First-principles data

Q: What does r2SCAN give for Rb3Co(CN)6 (P21/c)?
A: The distance to the next valence band is 0.00 eV.

Q: What does r²SCAN+rVV10 give for tetragonal Ra2H2Po (I4/mmm)?
A: The distance to the next valence band is 0.00 eV.

Q: What does r2SCAN give for tetragonal GaCo2V2Sb (I-42d)?
A: The distance to the next valence band is 0.00 eV.

Task: estimate the r²SCAN+rVV10 result for monoclinic LaRb3Br6 (P21/c).
Answer: distance to the next valence band 0.00 eV

Q: What does r2SCAN give for triclinic Al3CuSe5 (P1)?
A: The distance to the next valence band is 0.07 eV.

Task: estimate the r2SCAN result for monoclinic BiLa2O5 (C2).
Answer: distance to the next valence band 0.14 eV

Task: estimate the r²SCAN+rVV10 result for orthorhombic AlCa3Sb3 (Cmce).
Answer: distance to the next valence band 0.00 eV

Task: estimate the r2SCAN result for BiP3O9 (C2221).
Answer: distance to the next valence band 0.00 eV

Q: What does r2SCAN give for monoclinic TaMg2N3 (C2/m)?
A: The distance to the next valence band is 0.00 eV.

Q: What does r2SCAN give for tetragonal Cd2YNaO4 (I4/mmm)?
A: The distance to the next valence band is 0.06 eV.

Q: What does r²SCAN+rVV10 give for monoclinic BeTlBr3 (C2/m)?
A: The distance to the next valence band is 0.02 eV.

Q: What does r²SCAN+rVV10 give for C5H5CuIN3O (C2/c)?
A: The distance to the next valence band is 0.00 eV.

Q: What does r²SCAN+rVV10 give for BaGe2S5 (Fd-3m)?
A: The distance to the next valence band is 0.00 eV.

Q: What does r²SCAN+rVV10 give for monoclinic PtTe2S6 (C2/m)?
A: The distance to the next valence band is 0.44 eV.

Q: What does r²SCAN+rVV10 give for Rb8Br5Cl3 (R-3m)?
A: The distance to the next valence band is 0.00 eV.

Q: What does r2SCAN give for Cu6TaVS8 (P-4m2)?
A: The distance to the next valence band is 0.00 eV.

Q: What does r²SCAN+rVV10 give for monoclinic Ac2PmNa3Te6 (C2/m)?
A: The distance to the next valence band is 0.00 eV.

Task: estimate the r2SCAN result for cubic BiK3O3 (I-43m).
Answer: distance to the next valence band 0.00 eV

Q: What does r²SCAN+rVV10 give for triclinic C10H12INO6S (P1)?
A: The distance to the next valence band is 0.01 eV.

Task: estimate the r²SCAN+rVV10 result for monoclinic CdLi2Cs2Cl6 (C2/m).
Answer: distance to the next valence band 0.06 eV

Task: estimate the r2SCAN result for orthorhombic SrC2 (Immm).
Answer: distance to the next valence band 0.91 eV

Q: What does r2SCAN give for tetragonal PdK2CsF5 (P4/mbm)?
A: The distance to the next valence band is 0.00 eV.

Q: What does r²SCAN+rVV10 give for rhombohedral CuK5As2 (R-3m)?
A: The distance to the next valence band is 0.00 eV.

Task: estimate the r2SCAN result for orthorhombic BiAg5S4 (Immm).
Answer: distance to the next valence band 0.59 eV

Task: estimate the r2SCAN result for trigonal AcZnLiF6 (P312).
Answer: distance to the next valence band 0.00 eV

Task: estimate the r²SCAN+rVV10 result for monoclinic PrTl3S3 (P21/m).
Answer: distance to the next valence band 0.08 eV

Q: What does r²SCAN+rVV10 give for monoclinic C20H11NO2 (C2/c)?
A: The distance to the next valence band is 0.03 eV.

Task: estimate the r²SCAN+rVV10 result for orthorhombic HgAg2SCl2 (Cmc21).
Answer: distance to the next valence band 0.19 eV

Task: estimate the r2SCAN result for half-Heusler PdScSb.
Answer: distance to the next valence band 0.00 eV

Task: estimate the r2SCAN result for SrScNpO6 (P-31c).
Answer: distance to the next valence band 0.00 eV

Task: estimate the r²SCAN+rVV10 result for triclinic AgLiH2F8 (P-1).
Answer: distance to the next valence band 0.14 eV

Q: What does r²SCAN+rVV10 give for Cs3Hg2Cl7 (I4/mmm)?
A: The distance to the next valence band is 0.00 eV.